| crystal | space group | system | method | remark | top zone-centre optical mode [cm⁻¹] | experiment |
|---|---|---|---|---|---|---|
| rhombohedral BaLa2Pt intermetallic | R3m | same cell size and shape as BaLa2Co | DFT-r2SCAN | without LO-TO splitting | 125 | - |
| RhPdO2 | R-3m | - | PET-OMat-S (machine-learned potential) | without LO-TO splitting | 641 | highest zone-centre phonon 664 cm⁻¹ (delafossite, A1g, highest of Raman-active modes only, Raman scattering) |
| trigonal Au2Ca2AsP | P3m1 | - | PET-MAD-S 1.6 (machine-learned potential) | doubtful; without LO-TO splitting | 216 | - |
| monoclinic In3AsS3 | Cm | +4.5% uniaxial strain parallel to [001] | MACE-MPA-0+D3(BJ) (machine-learned potential) | without LO-TO splitting | 327 | - |
| orthorhombic Y2AgSn intermetallic | Amm2 | - | DFT-PBEsol | without LO-TO splitting | 182 | - |
| triclinic zinc vanadium oxide Zn3V2O8 | P-1 | at 15 GPa | DFT-PBEsol | without LO-TO splitting | 892 | - |
| CsAgSnCl6 | P312 | +6.75% shear strain between [11-20] and [1-100] | DFT-r2SCAN | without LO-TO splitting | 298 | - |
| rhombohedral MgRh5 intermetallic | R32 | at 12 GPa | DFT-r2SCAN | without LO-TO splitting | 356 | - |
| Sr4Ag | Pm-3m | - | vdW-DF2 | without LO-TO splitting | 141 | - |
| tetragonal tungsten zirconium tantalum germanide WZrTa2Ge2 | I4mm | - | PET-MAD-S 1.6 (machine-learned potential) | without LO-TO splitting | 279 | - |
| In4NPAs2 | I-4 | - | PET-OMAD-S+D3(BJ) (machine-learned potential) | without LO-TO splitting | 494 | - |
| FrRbAg2Te2 | P-3m1 | at 1.5 GPa | DFT-PBEsol | without LO-TO splitting | 152 | - |
| orthorhombic LaCo3Pd2 intermetallic | Cmmm | -2% uniaxial strain parallel to [010] | MACE-MPA-0 (machine-learned potential) | without LO-TO splitting | 236 | - |
| orthorhombic RhPt2Zn intermetallic | Cmmm | (001) plane strained biaxially by -4.5%, remaining dimensions unchanged | DFT (LDA) | without LO-TO splitting | 304 | - |
| tetragonal SrHfO3 | I4/mcm | - | DFT-r2SCAN | without LO-TO splitting | 830 | - |
| cubic chromium germanide CrGe | P213 | - | DFT-HSE06 | doubtful; without LO-TO splitting | 232 | - |
| TiNbSe4 | P2/m | +2% biaxial strain in the (001) plane | r2SCAN+D3(BJ) | without LO-TO splitting | 303 | - |
| orthorhombic Cd3Ag intermetallic | Cmmm | - | DFT-PBEsol | without LO-TO splitting | 158 | - |
| trigonal ZrHf2CN2 | P3m1 | -1.5% uniaxial strain parallel to [11-20] | DFT-r2SCAN | without LO-TO splitting | 615 | - |
| CaCdGe | P4/nmm | - | PET-OMat-S (machine-learned potential) | without LO-TO splitting | 172 | - |
| tetragonal Y6Co4NiPd intermetallic | I4/mmm | +2.4% uniaxial strain parallel to [100] | DFT-PBEsol | without LO-TO splitting | 201 | - |
| orthorhombic gold aluminum sulfide AuAlS2 | Ibam | - | PET-OMat-S+D3(BJ) (machine-learned potential) | without LO-TO splitting | 495 | - |
| TiNbMoPt | F-43m | - | DFT-HSE06 | without LO-TO splitting | 234 | - |
| tetragonal InAg2BS4 | I-4 | (001) plane strained biaxially by +2% | DFT-PBEsol | without LO-TO splitting | 602 | - |
| NaRhS2 | P-3m1 | +1% uniaxial strain along [11-20] | DFT-PBEsol | without LO-TO splitting | 327 | - |
| tetragonal Zn4RhNi intermetallic | I4/mmm | - | HSE12s | without LO-TO splitting | 284 | - |
| hexagonal ordered In0.25Al0.75Se | P63mc | at 4.5 GPa | r2SCAN+D3(BJ) | without LO-TO splitting | 486 | - |
| trigonal ZnCd5Se2Te4 | P3m1 | - | DFT-PBEsol | without LO-TO splitting | 192 | - |
| La3ScO | Pm-3m | - | DFT-PBEsol | without LO-TO splitting | 320 | - |
| Li2LaAlO4 | I-42m | +0.8% biaxial strain in the (110) plane | DFT-r2SCAN | without LO-TO splitting | 693 | - |
| SrLa2HfO6 | R3 | - | MACE-MPA-0 (machine-learned potential) | without LO-TO splitting | 590 | - |
| rhombohedral Sn2Pb2S3Se | R-3m | uniaxial ε_[0001] = -4.5%, ε⊥ = 0 | MACE-MPA-0 (machine-learned potential) | without LO-TO splitting | 238 | - |